First-principles data

Mg32Rh31AgSi32 (Cm) by r2SCAN meta-GGA => net spin moment 0.00 μ_B/atom
Ir7N16V (P1) by r²SCANh => crystallographic density D_x 12.41 g/cm3, ΔE vs. competing phases 353 meV atom⁻¹
BaMgO2 (P3121), interstitial Fe by the study of a defect (r²SCAN, against HSE06's band edges) => E_form (mid-gap Fermi level, growth conditions favoring the defect) 2.00 eV, interstitial formation energy at mid-gap (elemental reference) 2.00 eV
nickel germanate (Fd-3m) by a learned potential, quasi-harmonic to first order, on a structure that the potential relaxed and DFT didn't => α_c (300 K, MLIP) 5.6 ppm/K
Y3Sn6N11 (P4bm), (100) surface by r²SCAN+rVV10 (remark: the crystal distorts in a learned potential) => electron affinity χ from a semilocal functional 3.83 eV, ionisation energy I at the semilocal level 5.12 eV
spinel CdSe4Y2, (311) slab by r²SCAN+rVV10 => specific surface energy 0.75 J m⁻²
tongbaite (chrome carbide), (001) slab, spin-unpolarized by DFT (PBEsol) => specific surface energy 2.84 J m⁻²
Ag2CdSSnTe3 (P1) by a search for surface states (r²SCAN+rVV10) (remark: a learned potential puts a cut that couldn't be used 0.09 J/m² lower; a narrow gap among heavy atoms, without spin-orbit coupling) => calculated portion of the bandgap spanned by surface states 0.16 eV, calculated energy by which filled surface states extend into the bandgap 0.16 eV, calculated intrusion of empty surface bands into the bulk gap 0.00 eV
Al2BeN4Si (I-42m) by the study of doping limits (r²SCAN+rVV10, against HSE06's band edges) => n-type doping limit below the CBM 0.19 eV, p-type doping limit above the VBM 2.45 eV, larger of the n-type and p-type doping limits 2.45 eV
Au4V (I4/m) by r2SCAN meta-GGA => shear modulus μ 40 GPa, Young's modulus E 110 GPa
MgO4Sc2 (Fd-3m) by r2SCAN meta-GGA => atomic volume 11.9 Å³ per atom
Cu3Zr4 (I4/mmm), (105) slab by r2SCAN meta-GGA => specific surface energy 1.85 J m⁻²
Al5IrSc (P4/mmm), (112) slab, sites: 1 by RPA, on RPBE's structures => E_ads(Cl) from the RPA -1.99 eV
spinel zinc thioaluminate, point defect V_{Zn}^0 by r2SCAN meta-GGA => total magnetic moment difference (cell with one vacancy minus perfect cell) 1.97 μB
LaO6SbZr (P312) by r2SCAN meta-GGA => bulk elastic modulus 137 GPa
Zr2IrAl3 (R-3m), (01-15) surface by r2SCAN meta-GGA => specific surface energy 2.06 J m⁻²